Experiment gives Co3W (P63/mmc) a = 5.13, c = 4.13 Å (Ni3Sn type (D0_19), X-ray diffraction).
Task: estimate the r2SCAN result for D019 Co$_3$W.
Answer: cell parameter a 5.055 angstrom, unit-cell edge length c 4.113 angstrom, D$_{calc}$ 13.16 g/cm3, average nearest-neighbor distance 2.482 angstrom and mean Co–neighbor distance (12 nearest neighbors) 2.521 angstrom

Q: What does r²SCAN+D3(BJ) give for IrLu$_6$O$_{12}$ (R$\bar{3}$, no. 148)?
A: The magnetization M is 0.16 μ_B/atom.